PBEsol ΔSCF on r2SCAN+rVV10 geometries run on a-Ta2O5 with OH coverage of 4.7 nm⁻², C atom (bonded to 2 H, O and C) of intact adsorbed EtOH, surface concentration Γ = 0.79 nm⁻² (remark: its lab check passed, but had no case like this; one small patch, and a learned potential made the glass; the surface is metastable, as it has a lower form) finished: core-level C 1s binding energy (from the vacuum level of the adsorbate-free surface, calibrated to one measured line) = 291.30 eV
r2SCAN ΔSCF run on cubic gallium monophosphide, cadmium-tellurium pair (Cd_Ga–Te_P), charge 0, atom: Cd with 3 P at 2.46 Å and 1 Te at 2.78 Å, part of the defect (remark: such values missed their lab check, which had only other elements; one k-point can split like atoms by about 0.3 eV) finished: core-level Cd 3d binding-energy shift (relative to Cd on Ga's site at charge -1) = 0.55 eV, initial-state part of the Cd 3d shift (relative to Cd on Ga's site at charge -1) = 0.52 eV, final-state (screening) part of the Cd 3d shift (relative to Cd on Ga's site at charge -1) = 0.03 eV
rev-vdW-DF2 run on TiCpCl3 adsorbed on Si/Ti-terminated Ti5Si3(0001) (remark: the program warned about an electronic state) finished: zero-point energy change on adsorption = 0.03 eV, net Bader charge on the adsorbate = -0.72 e, work function change on adsorption (one adsorbate per 1.44 nm²) = -0.58 eV, highest harmonic wavenumber of the adsorbate = 3163 cm-1
ωB97M-V/SMD//B3LYP-D4 run on the second transition state in the aqueous cleavage of the W-O bond of WO2(OH)-OWO2OH (a cluster model of WO3) by HF, no further explicit waters, etchant at 1 mol/L, a path on which the metal first binds the new group; at this point: W-O breaks finished: W-O Wiberg bond order (bond to the leaving group) = 0.06, intrinsic atomic orbital charge on the central W = 2.18 e, intrinsic atomic orbital charge on the leaving O = -0.72 e